{"compound": "MoSi2", "space_group": "I4/mmm", "system": "Bi migration by the vacancy mechanism, on Si's site, paired with a vacancy of Si", "method": "r2SCAN", "remark": "not checked against measurements; activation energies built on it missed their lab check", "migration barrier (within the (001) plane) [eV]": 1.10, "upper bound on the migration barrier (in all three dimensions) [eV]": 2.15, "top of the highest hop in which the guest moves (above the lowest guest-vacancy pair) [eV]": 0.49}